DFT results

Within DFT (r2SCAN), a neutral N vacancy (6-fold site) in Zr3TiNb3N8 (R-3m) (30-atom cell) is found to have an average outward displacement of the defect's nearest neighbors of 0.013 Å and a maximum displacement of a host atom from its unrelaxed position of 0.115 Å.
Within DFT (r2SCAN), the neutral tin vacancy (site 3 of 5) in Au₂Cu₄Sn₅Bi (P3m1) (supercell of 36 atoms) is found to have an average outward displacement of the defect's nearest neighbors of 0.001 Å and a maximum displacement of a host atom from its unrelaxed position of 0.084 Å.
Within DFT (r2SCAN), the neutral carbon vacancy in Hf₂CSn (R3̄m) (supercell of 28 atoms) is found to have an average outward displacement of the defect's nearest neighbors of 0.025 Å and a maximum displacement of a host atom from its unrelaxed position of 0.031 Å.
The neutral nitrogen vacancy in La₃N₂S (P3̄m1) (supercell of 24 atoms) was studied in DFT (r2SCAN), where its average outward displacement of the defect's nearest neighbors equals 0.100 Å and its maximum displacement of a host atom from its unrelaxed position equals 0.126 Å.